Q: What does optB86b-vdW on r2SCAN geometries give for In on Si's site in TiSi (Pnma) (remark: not checked against measurements)?
A: The In impurity formation energy, referenced to bulk In and bulk Si is 2.28 eV.

Task: estimate the rev-vdW-DF2 with HSE06 band edges result for substitutional Ru on the Al site in ordered AlSb0.125As0.875 (#216) (an ordered alloy, on the 16e site with 3 As + 1 Sb neighbours at a mean 2.49 Å, with the pure elements as reservoirs) (remark: not checked against measurements).
Answer: E_form (E_F at midgap) 2.63 eV and thermodynamically stable charge state at E_F = E_VBM + E_g/2 1 e

Q: What does r2SCAN give for a Ga atom (bonded to 4 O; 3.68 Å from the defect) at an O vacancy (charge 0; the missing O was bonded to 1 In and 2 Zn; nearest metals Zn at 1.7 Å, Zn at 1.8 Å, In at 1.8 Å, In at 3.2 Å and Ga at 3.5 Å) in a-InGaZnO (In:Ga:Zn = 3:1:2) (remark: such values missed their lab check; a learned potential made the glass)?
A: The ⁷¹Ga quadrupole coupling constant (C_Q) is 9.8 MHz and the asymmetry parameter of the nuclear quadrupole interaction is 0.81.

Q: What does transition-state theory with Eckart tunneling on ωB97M-V//ωB97X-D3(BJ) give for the gas-phase ligand-exchange reaction SiH2ClCH3 + AlH3 → SiH3Cl + AlH2(CH3) (remark: not checked against measurements)?
A: The high-pressure-limit log₁₀(reaction efficiency per collision) at 100 °C is -16.5, the high-pressure-limit log₁₀(reaction efficiency per collision) at 200 °C is -14.0, the high-pressure-limit log₁₀(reaction efficiency per collision) at 300 °C is -12.4 and the high-pressure-limit log₁₀(reaction efficiency per collision) at 400 °C is -11.2.

Q: What does optB88-vdW on rev-vdW-DF2 geometries give for an ordered monolayer of the amine C6H7N (R-NH2 → RNH2*, R = phenyl) on bare (-111) surface of the monoclinic polymorph of ZrO2 (2.25 molecules per nm², 1 per cell) (remark: not checked against measurements)?
A: The energy of reaction per attached molecule starting from the unfunctionalised substrate and the gas (negative if downhill) is -1.74 eV.

Q: What does LAK on r2SCAN geometries give for a Zn atom (bonded to 4 O at 1.89 to 2.02 Å) in a-InGaZnO (In:Ga:Zn = 2:1:3) (defect-free, quenched sample 7) (remark: such values missed their lab check; a learned potential made the glass)?
A: The C_Q (e²qQ/h) of ⁶⁷Zn is 13.9 MHz.

Q: What does r2SCAN give for the Si–Cd complex (Si_Ga–Cd_Ga) in GaN (charge 0, C1 symmetry, local vibrational mode: the 9th highest of 10 found about its light atoms, in a phonon gap) (remark: its lab check passed, but had no case like this; the defect has a further local mode, which wasn't calculated)?
A: The ω_harm is 398 cm-1 and the ω_harm (defect ²⁸Si → ³⁰Si) is 392 cm-1.

Task: estimate the DD-PBE0 on HSE06 geometries result for P on Si's site next to P on Si's site in ZrSiO4 (I41/amd) (charge +1, spin 1/2, about Cs symmetry, nucleus: O with 1 P at 1.55 Å and 2 Zr at 2.24 to 2.33 Å, 4.37 Å from the atom with the most spin, mean of 2 alike) (remark: this charge is never the stable one).
Answer: a_iso(¹⁷O) -2.45 MHz, uniaxial hyperfine constant b of the oxygen-17 nucleus (A∥ = a + 2b) -0.20 MHz, ¹⁷O quadrupole coupling constant -5.49 MHz and Voronoi spin population of the atom 0.001 electrons

Q: What does r2SCAN+rVV10 give for the tetragonal (P42/nmc) phase of Hf0.5Zr0.5O2 doped with Ho on 6.25% of cation sites, with 1.56% of the O sites vacant for charge compensation (stress-free, one quasi-random Hf15Zr15Ho2O63 cell)?
A: The mean O bond length is 2.159 Å.

Q: What does ωB97M-V/C-PCM//B3LYP-D4 give for the Ti(OH)3-NHTi(OH)3 + NH3 reaction in water (Ti–N cleavage, cluster model of an oxidized Ti nitride surface) (3 further explicit waters, etchant at 1 mol/L, a path on which the metal first binds the new group) (remark: this method missed its lab check; no saddle was found, so a constrained structure stands in for it; includes the metal's uptake of water; the metal may hold too few waters; forms with a further bridge, which can be much lower, were left out)?
A: The relative free energy of TS2 at 25 °C (Ti-N cleavage, separated reactants taken as zero) is -33.5 kJ/mol.

Task: estimate the HSE06-D3(BJ)//r2SCAN+rVV10 result for the reaction Mn(HCOO)* + Cl* → Mn vacancy + MnCl(HCOO)(g) at a top Mn atom (originally bonded to 5 Cl) on MnCl2(10-14) (1.58 nm² cell) (remark: not checked against measurements).
Answer: etch product desorption energy 3.00 eV

Q: What does PBEsol give for the band of the skeletal bend at Mo bonded to Cl, two O and S (one mode per cell) at the reacting site after the step S-H* + MoO2Cl2 → S-MoO2Cl* + HCl on Ge(100)-(2×1), with one SH and one H on each dimer, and every SH on the same side of the row (1.3 nm² cell) (remark: the product may have lower forms)?
A: The harmonic vibrational wavenumber ν̃ is 302 cm-1.

Q: What does HISS give for H_i close to the Si(001)–HfO2 boundary (0.2 Å into the Si from interface 1, the upper (001) face of Si against HfO2, bonded to 1 O at charge +1, bonded to 2 Hf at charge -1, Fermi level at the VBM of Si, against H2 molecules) (remark: one site in one model; its rebonding leaves an atom further out short of a bond; not checked against measurements)?
A: The formation energy of the defect with charge q = 0 is 1.52 eV.

Q: What does PBE0-D3(BJ)/SMD//B3LYP-D4 with 12 explicit outer waters give for the acid dissociation [Sn(C6H6O7)(H2O)2] ⇌ [Sn(C6H5O7)(H2O)]⁻ + H2O + H⁺ in aqueous solution (ligand, in any protonation state: citrate) (remark: the same calculation in ωB97M-V/SMD missed its lab check; the method's mean absolute error on like measurements is 2.2 log units)?
A: The pKa value at 25 °C is 1.4.

Task: estimate the r2SCAN-D4/SMD//B3LYP-D4 result for the aqueous-phase reaction of OH⁻ with SiH2(SiH3)-SiH3 (Si cluster model) that breaks the Si-Si bond (6 further explicit waters, etchant at 1 mol/L, associative path) (remark: this method missed its lab check).
Answer: Gibbs free energy barrier at 25 °C (largest rise from the reactants or any preceding minimum) 62.1 kJ/mol and per-bond log10 TST rate (rate in s⁻¹) for 1 M etchant at T = 25 °C 1.9

Task: estimate the r2SCAN+rVV10 result for one H2O molecule in amorphous phase of GeSe2 (at one cell's bottleneck, centred 2.47 Å from the nearest atom of the undisturbed glass, closest contact H to Se 2.38 Å) (remark: not checked against measurements; a learned potential made the glass; bonds of the glass change; a lower path may be missing; the top is approximate, as no saddle converged).
Answer: permeation activation energy E_P (maximum along the most favorable pathway through the glass, measured from the free gas) 0.11 eV, energy barrier for diffusion along the easiest path through the glass (highest point minus lowest-energy site) 0.62 eV and ZPE correction to the activation energy of permeation 0.06 eV

Q: What does r2SCAN give for vacancy-assisted Cd migration in CoSi2 (#225) (on Si's site, paired with a vacancy of Si) (remark: not checked against measurements; a structure wasn't relaxed in its final electronic state; activation energies built on it missed their lab check)?
A: The activation energy for migration in three dimensions is 1.85 eV and the energy of the highest solute–vacancy exchange transition state above the lowest-energy solute–vacancy pair is 1.85 eV.

Task: estimate the ωB97M-V//ωB97X-D3(BJ) result for Cl loss from TeCl(NiPr2)⁺ to give Te(NiPr2)⁺ in the gas phase (remark: not checked against measurements; a ground state's spin is unsure; spin-contaminated; the ion is at best metastable).
Answer: dissociation energy (T = 0 K) 2.31 eV

Q: What does HISS + transition-state theory with a kT/h prefactor give for a Si• dangling bond, back-bonded to C, C and O, near the SiO2/3C-SiC(001) interface (0.8 Å into the 3C-SiC from interface 1, total charge +1, reaction: Si-H + H in a bond of the channel → bare Si + H2) (remark: one path at one site in one model; the bonds that change differ from those named; an end point may not be fully relaxed; more than one step, with one saddle converged; the same calculation in HSE06 missed its lab check)?
A: The base-10 logarithm of the zero-point-corrected forward rate in s⁻¹ at 125 °C is -7.4, the base-10 logarithm of the zero-point-corrected forward rate in s⁻¹ at 400 °C is 1.1, the log10 of the backward rate constant in s⁻¹, including ZPE correction, at 125 °C is -4.7 and the log10 of the backward rate constant in s⁻¹, including ZPE correction, at 400 °C is 2.7.

Q: What does RPBE give for a periodically ordered alloy containing 1 In_Mo per 16 Mo lattice sites in Mo (#229) (neutral Mo15In cell of symmetry Pm-3m)?
A: The lattice constant a_avg expressed for the parent unit cell is 3.195 Å.

Q: What does r2SCAN give for a Ga atom (bonded to 4 O; 2.66 Å from the defect) (the higher in shift of 2 such) at an O vacancy with two H 2.7 and 4.2 Å away (charge +2; as one H on metal and a hydroxyl; the missing O was bonded to 3 Ga; the metals nearest to the vacant site are Ga at 2.0 Å, Ga at 2.1 Å, Ga at 2.4 Å, Ga at 2.8 Å and Ga at 3.4 Å) in amorphous gallium zinc oxide with an atomic Ga:Zn ratio of 5:1 (remark: not checked against measurements; a learned potential made the glass; without the cell's charged background, about 0.2 eV higher per unit of positive charge; with the core hole its sign may differ)?
A: The initial-state chemical shift of the Ga 1s binding energy from its mean in the defect-free film is 0.24 eV and the defect-induced initial-state shift in the Ga 1s binding energy of the same atom is 0.42 eV.

Q: What does optB86b-vdW on r2SCAN geometries give for vacancy-assisted Pt migration in VN (#187) (on N's site, paired with a vacancy of N) (remark: not checked against measurements; may not be converged with the cell's size)?
A: The vacancy–solute binding energy, positive for attraction is 1.24 eV.

Task: estimate the ωB97M-V/C-PCM//B3LYP-D4 result for the transformation of HOCl plus SiH2(GeH3)2 into HCl plus SiH(OH)(GeH3)2 under aqueous conditions (undissociated molecules at 1 mol/L in pure water, no explicit solvent) (remark: checked against only a few measurements).
Answer: free energy of reaction ΔG_r (T = 25 °C) -317.1 kJ/mol

Q: What does HSE06 ΔSCF on r2SCAN geometries give for a hydroxyl's O at an O vacancy holding two H (charge +2) in amorphous In-Zn oxide (In:Zn = 1:1) (remark: a learned potential made the glass; some sites aren't minima in HSE06; some sites include a lasting rearrangement of the glass)?
A: The intersite spread in the chemical shift of the O 1s photoelectron binding energy (1σ, 7 sites) is 0.21 eV.